beta-silicon nitride, carbon on the silicon site (CSi), charge 0, Cs symmetry, atom: the defect's C, with 4 N as neighbours by DFT (r2SCAN) => largest principal self-force constant with all other atoms frozen 27.0 eV/Å², middle eigenvalue of the on-site force-constant matrix with all other atoms held fixed 25.9 eV/Å², lowest eigenvalue of the single-atom Hessian (all other atoms frozen) 23.8 eV/Å²
bixbyite In2O3 (Ia-3), N on O's site next to Zn on In's site, charge +1, C1 symmetry, atom: the defect's N, with 1 O, 1 Zn and 2 In as neighbours by DFT (r2SCAN) => largest principal self-force constant with all other atoms frozen 29.2 eV/Å², middle eigenvalue of the on-site force-constant matrix with all other atoms held fixed 8.96 eV/Å², lowest eigenvalue of the single-atom Hessian (all other atoms frozen) 6.14 eV/Å²